DFT results

## Gd2Co3P4 [P-4m2]
r2SCAN results
remark: the magnetic order is undecided
highest magnetic moment on any atom: 7.00 μB
net magnetization: 1.26 T
modulus of the electron spin polarization P(E<sub>F</sub>): 5 %

## Ho1 Ni4 P2 [P4$_2$/mnm, tetragonal]
r2SCAN results
V/N: 12.6 Å³/atom

## ThNiSn [Pnma]
r2SCAN results
magnetization M: 0.00 μ_B/atom

## antifluorite dipotassium monosulfide
r2SCAN results
theoretical bandgap energy: 2.75 eV